DFT results

[DFT-r2SCAN] triclinic ordered Mg0.5Cd0.5Te [P1], Ag_Cd (site 1 of 2), 1/8 substitution: substitution energy = 1.79 eV
[DFT-PBEsol] Al2TeSe4 [I4/m]: E_form = -0.60 eV atom⁻¹
[DFT-HSE06] RhCoPt2 [R-3m] (remark: doubtful: the cells may be in different spin or electronic states, so their differences needn't come from the stated change): spin polarization near E_F = -12.11 %
[DFT-PBEsol] (0001) rhombohedral Pd6Ga8Al surface [R-3], film thickness 10.3 Å (remark: doubtful): density of states within about 0.2 eV of the Fermi energy = 0.429 states/eV per atom
[DFT-PBEsol] trigonal Ca3Al4Sn2 [P31m], As_Sn, 1/6 substitution: density of states within about 0.4 eV of the Fermi energy = 0.348 states/eV per atom
[DFT-PBEsol] tetragonal Cs4TeHI [I4mm] (remark: doubtful): directionally averaged hole effective mass (harmonic mean) = 2.044 mₑ
[r2SCAN+D3(BJ)] In2Al5GaSe4S4 [Cm]: calculated band gap = 1.36 eV
[DFT-r2SCAN] monoclinic YRh2Pt [C2/m], Co_Pt (site 1 of 2), 1/9 substitution: density of states within about 0.4 eV of the Fermi energy = 0.666 states/eV per atom, spin polarization near E_F = -4.05 %, total spin magnetic moment of the cell = 1.449 Bohr magnetons, highest spin moment of any atom = 1.835 Bohr magnetons
[DFT-PBEsol] orthorhombic Cd5ZnS4Se2 [Pmm2], neutral V_S (site 2 of 3), 24-atom supercell, referenced to the pure elements: E_f = 2.79 eV
[DFT-PBEsol] WO3 [P63/mcm]: calculated widest DOS gap near the Fermi level E_F = 1.026 eV, calculated energy of the lowest unoccupied state relative to the highest occupied state = 1.026 eV [experiment: WO3 (monoclinic): band gap 2.6 eV (approximate value)]
[DFT-r2SCAN] T′-La-438, Ti_Ni (site 1 of 2), 1/6 substitution: density of states within about 0.4 eV of the Fermi energy = 0.123 states/eV per atom, spin polarization near E_F = 1.58 %, total spin magnetic moment of the cell = 5.772 Bohr magnetons, highest spin moment of any atom = 1.140 Bohr magnetons
[DFT-HSE06] cubic BaScO3 [Pm-3m], Bi_Sc, 1/8 substitution: substitution energy = 2.61 eV